Computed values

| Compound | Symmetry | Case | Theory | Remark | Result |
|---|---|---|---|---|---|
| elementary step *SiH₃Cl → *SiH₃ + *Cl on Si-terminated C54-TiSi₂(111) in the presence of 1.7 preadsorbed C₆H₆ per nm² | - | slab cell with a surface area of 1.82 nm² | harmonic transition-state theory on RPBE//rev-vdW-DF2 | a pose with a barely broken bond is lower; an adsorbed state may be short-lived; only an estimate, as no saddle converged; the reactant is unbound in this method, so this means little | log10 of the forward rate constant in s⁻¹ (200 °C) 10.5; log10 of the forward rate constant in s⁻¹ (300 °C) 10.8; log10 of the forward rate constant in s⁻¹ (400 °C) 11.1 |
| Al3Sc | Pm-3m | randomly placed Ir atoms on Al sites, 12.0 per 100 lattice sites, or 16% of the Al sites, atoms at rest, averaged over directions | PBEsol + Kubo-Greenwood | - | residual resistivity 129 μΩ cm; residual resistivity per defect concentration 11 μΩ cm per % of sites |
| one Fe atom on free-standing monolayer 1H-WSe2 with O in place of one Se of the upper face | - | where it lands from below | r2SCAN+rVV10 | this method missed its lab check | height above the sheet's mid-plane -2.61 Å |
| amorphous InGaZnO₄ with an amorphous Al₂O₃ overlayer | - | Ga atom (bonded to 3 O at 1.88 to 2.10 Å and 1 Zn at 2.46 Å; 1.4 Å from the defect's centre; 2.7 Å into the amorphous InGaZnO4 from the interface) at an O vacancy (charge 0; 3.9 Å into the amorphous InGaZnO4 from the interface) in a stack | r2SCAN ΔSCF on HSE06 geometries | atoms' shifts narrowly missed their lab check; one small model of the interface; includes a wider rearrangement of the stack | core-level Ga 2p binding-energy shift (relative to the same atom without the defect) -1.01 eV |
| monolayer of NbOI₂-type TaOBrI (Br and I on alternate bridges, with the metals paired across Br) | - | paraelectric phase, on the ferroelectric lattice | r2SCAN meta-GGA | not checked against measurements; it has no polar well | energy relative to the polar form 0.0 meV per 8-atom cell |
| Nb | Im3̄m, cubic | cleavage fracture on (111) planes, cleaved between atomic layers spaced 0.95 Å apart | r2SCAN meta-GGA | - | density of broken bonds 63.5 per nm²; longitudinal elastic stiffness along the plane's normal 188 GPa |
| Ni_W–H_ad complex in free-standing monolayer 2H-WSe₂ | - | - | HSE06 hybrid DFT | such sites, shapes and spins missed their lab check | distance from the Ni atom to its nearest neighbour, Se (charge -1) 2.30 Å; Bader charge of the Ni atom (charge -1) 0.33 e; distance from the H atom to its nearest neighbour, Se (charge -1) 1.49 Å; height of the H atom above the sheet's outer atomic plane (charge -1) 1.17 Å; Bader charge of the H atom (charge -1) -0.11 e; distance from the Ni atom to its nearest neighbour, Se (charge -2) 2.31 Å |
| HBr adsorbed on the Si-terminated Mo₃Si(110) surface pre-covered by 7.4 Br nm⁻² | - | slab cell with a surface area of 1.35 nm² | RPBE//rev-vdW-DF2 | the same calculation in rev-vdW-DF2 missed its lab check on clean surfaces | adsorption energy (negative if bound) 0.06 eV |